First-principles data

the bcc Mo Σ13 (431)[-111] symmetric tilt grain boundary containing Pd (one solute atom per 1.01 nm²) was studied in DFT (PBEsol) (remark: only its sign in r2SCAN was checked against measurements), where its solute-induced change in the work of separation per solute atom in the Rice-Wang model, lowest-energy site on either fracture surface (negative = embrittling) equals -0.76 eV.